A surface Ga atom (bonded to 3 As, and to O of the adsorbate; 0.6 Å below the adsorbate-free surface's top heavy atom) beside intact adsorbed acetylacetone (enol) on bare In0.5Ga0.5As(110) (coverage 0.69 per nm²) was studied in PBEsol ΔSCF on r2SCAN+rVV10 geometries (remark: its lab check passed, but had no case like this; the alloy is an ordered stand-in), where its core-level Ga 2p3/2 binding-energy shift (relative to the substrate's own line) equals 0.16 eV. A Ga atom (in CH4GaO; bonded to O and C, and to 2 O of the surface) of the adsorbed product of the step O-GaMe2* + H2O → O-GaMe(OH)* + CH4 (earlier: GaMe3 binds at O-H and loses Me as CH4) on rutile SnO2(110) bearing terminal and bridging OH at 4.7 and 4.7 nm⁻² respectively (surface coverage 0.78 nm⁻²) was studied in PBEsol ΔSCF on r2SCAN+rVV10 geometries (remark: not checked against measurements; the product may have lower forms), where its core-level Ga 2p3/2 binding-energy shift (relative to Ga bonded to 3 C in gaseous GaMe3) equals -0.42 eV.